Computed values

Formula	System	Theory	Remark	Minimum log10 ratio of the uptake rate on W(110) to that on HfO₂ at 150 °C	Minimum log10 ratio of the uptake rate on W(110) to that on HfO₂ at 250 °C	Minimum log10 ratio of the uptake rate on W(110) to that on HfO₂ at 350 °C	Upper bound of log_10(r_W(110)/r_HfO₂), r = uptake rate, at 150 °C	Upper bound of log_10(r_W(110)/r_HfO₂), r = uptake rate, at 250 °C	Upper bound of log_10(r_W(110)/r_HfO₂), r = uptake rate, at 350 °C
bare W(110) as against amorphous HfO₂ with 6.7 × 10¹⁴ OH/cm²	initial uptake of tetrakis(dimethylamido)hafnium after the inhibitor trimethoxy(phenyl)silane (100 Pa; a full layer wherever it stays), precursor gas at 10 Pa	transition-state theory on rev-vdW-DF2//r²SCAN+rVV10 (no better than guessing on published processes)	this method missed its lab check on sticking probabilities; first steps on ideal surfaces, not a film's selectivity; one patch of a glass that a learned potential made; the limits are for a further step that takes 1 s or no time; this approach missed its lab check on selectivity; uptake on HfO2 is rough; uptake on W(110) may be too high	14.9	12.2	10.3	27.9	25.2	23.4